Calculated properties

When a surface Mo atom (bonded to O and 10 Mo, and to F of the adsorbate; 1.1 Å below the adsorbate-free surface's top heavy atom; one of 2 alike) beside adsorbed atomic F on O-covered Mo(110) (0.50 ML, threefold sites, 2×1) (areal coverage of 0.89 per square nanometer) is calculated with r2SCAN ΔSCF on r2SCAN+rVV10 geometries (remark: its lab check passed, but had no case like this), the BE(Mo 3d5/2) relative to the Fermi edge with single-line experimental calibration is 228.14 eV, the ΔBE(Mo 3d5/2) vs. the substrate peak is 0.24 eV, the Mo 3d5/2 initial-state shift vs. the substrate line is 0.39 eV and the final-state relaxation term in BE(Mo 3d5/2) − BE(substrate Mo 3d5/2) is -0.15 eV.